First-principles data

ZrAu3 [Pmmn], (001) surface; DFT-PBEsol; work function 4.66 eV
Ge4Pd4Tm3(121) [Immm]; DFT-r2SCAN; adsorption energy of intact H2O (r²SCAN) -1.11 eV
Cr2CuTe4(100) [Fd-3m]; DFT-r2SCAN; r2SCAN-calculated hydrogen adsorption energy ΔE_H 0.00 eV; r2SCAN-calculated chlorine adsorption energy ΔE_Cl -0.40 eV; E_ads(H) − E_ads(Cl) (r2SCAN) 0.40 eV
Ag2HgSiO4 [Fmm2]; DFT-HSE06; theoretical VBM–CBM gap 1.15 eV
Ba2N8Si5 [Pmn2_1]; HSE06 with spin-orbit coupling where it matters, over all directions; conduction-band effective mass 1.31 m_e
Ti3W13(211) [Amm2]; DFT-r2SCAN; specific surface energy 3.56 J m-2
Co7MgSi16(331) [Fm-3m], NSP calculation; DFT-r2SCAN (remark: perhaps lowered by a distortion); specific surface energy 1.43 J m-2
InSbTe3 [R-3m]; r2SCAN+rVV10; density ρ 6.38 g/cm^3; energy relative to competing phases 19 meV/atom; E_coh 2.85 eV/atom